{"formula": "cassiterite (SnO₂)", "case": "(Ta_Sn–Zn_Sn) defect complex, charge 0, spin 1/2, about Cs symmetry, nucleus: Sn with 6 O at 2.01 to 2.14 Å, 2.14 Å from the atom with the most spin", "xc": "HSE", "remark": "the isotropic part lacks core polarization", "isotropic ¹¹⁹Sn hyperfine coupling a [MHz]": 141, "axial ¹¹⁹Sn hyperfine coupling b (A∥ = a + 2b) [MHz]": 5.50}
{"formula": "c-Si", "case": "(Au_Si–Sn_Si) defect complex, charge 0, spin 1/2, about Cs symmetry, nucleus: Sn with 3 Si at 2.54 to 2.55 Å and 1 Au at 2.67 Å, part of the defect, 3.83 Å from the atom with the most spin", "xc": "HSE", "remark": "the isotropic part lacks core polarization", "isotropic ¹¹⁹Sn hyperfine coupling a [MHz]": 66.0, "axial ¹¹⁹Sn hyperfine coupling b (A∥ = a + 2b) [MHz]": 11.7}
{"formula": "monoclinic HfO₂", "case": "(Sn_Hf–W_Hf) defect complex, charge -1, spin 1/2, about C1 symmetry, nucleus: Sn with 6 O at 2.06 to 2.39 Å, part of the defect, 3.43 Å from the atom with the most spin", "xc": "DD-PBE0 on HSE06 geometries", "remark": "this charge is never the stable one; may be spin-contaminated; the isotropic part lacks core polarization", "isotropic ¹¹⁹Sn hyperfine coupling a [MHz]": 22994, "axial ¹¹⁹Sn hyperfine coupling b (A∥ = a + 2b) [MHz]": 85.3}